Calculated properties

r2SCAN+rVV10 gives Os(0001) on SrSnO3(001) (orthorhombic perovskite structure) a metal–substrate distance of 1.71 Å.
r2SCAN+rVV10 predicts that Cr(110) in contact with ZrO2(001) (baddeleyite structure) has a metal–substrate distance of 1.48 Å.
r2SCAN+rVV10 predicts that Cr(110) in contact with TiO2-terminated BaTiO3(001) (cubic perovskite type) has a metal–substrate distance of 1.63 Å.
r2SCAN+rVV10 gives Mo(110) in contact with BeO(10−10) (wurtzite type) a metal–substrate distance of 2.29 Å.
r2SCAN+rVV10 predicts that Ru(0001) in contact with Al2O3(11−20) (corundum structure) has a metal–substrate distance of 1.83 Å.
r2SCAN+rVV10 gives Ta(110) on BaO-ended BaZrO3(001) (cubic perovskite structure) a metal–substrate distance of 2.44 Å.
r2SCAN+rVV10 gives Rh(001) on CaTiO3(100) (orthorhombic perovskite structure) a metal–substrate distance of 1.83 Å.
r2SCAN+rVV10 predicts that Ba(110) in contact with KBr(110) (rock salt type) has a metal–substrate distance of 3.06 Å.
r2SCAN+rVV10 predicts that Ta(110) in contact with Al2O3(100) (β-gallia structure) has a metal–substrate distance of 2.43 Å.
r2SCAN+rVV10 gives Ni(001) in contact with YAlO3(001) (orthorhombic perovskite type) a metal–substrate distance of 1.64 Å.
r2SCAN+rVV10 predicts that Re(0001) on HfSiO4(100) (zircon structure) has a metal–substrate distance of 2.08 Å.
r2SCAN+rVV10 gives Ru(0001) on ZrSiO4(100) (zircon structure) a metal–substrate distance of 2.03 Å.
r2SCAN+rVV10 gives Y(0001) in contact with CaF2(111) (fluorite type) a metal–substrate distance of 2.30 Å.
r2SCAN+rVV10 predicts that Cu(111) in contact with TeO2(101) (paratellurite type) has a metal–substrate distance of 2.02 Å.
r2SCAN+rVV10 predicts that Cr(110) in contact with La2SiO5(−101) (X1 oxyorthosilicate type) has a metal–substrate distance of 1.47 Å.
r2SCAN+rVV10 gives Ni(001) in contact with TiO2(101) (anatase structure) a metal–substrate distance of 1.52 Å.
r2SCAN+rVV10 predicts that Cr(110) in contact with Al2O3(11−20) (corundum structure) has a metal–substrate distance of 1.70 Å.
r2SCAN+rVV10 gives Zr(0001) on Sr-ended SrHfO3(101) (orthorhombic perovskite structure) a metal–substrate distance of 2.57 Å.
r2SCAN+rVV10 gives Y(0001) in contact with YF3(111) (β-YF3 type) a metal–substrate distance of 1.48 Å.
r2SCAN+rVV10 predicts that Re(0001) in contact with MgWO4(010) (wolframite type) has a metal–substrate distance of 2.17 Å.
r2SCAN+rVV10 predicts that Sn(100) in contact with TaN(110) (rock salt structure) has a metal–substrate distance of 2.12 Å.
r2SCAN+rVV10 gives Sn(100) in contact with LaPO4(010) (monazite type) a metal–substrate distance of 2.34 Å.
r2SCAN+rVV10 gives Ni(001) on HfSiO4(101) (zircon structure) a metal–substrate distance of 1.99 Å.
r2SCAN+rVV10 gives W(110) in contact with ZnO(10−10) (wurtzite type) a metal–substrate distance of 1.98 Å.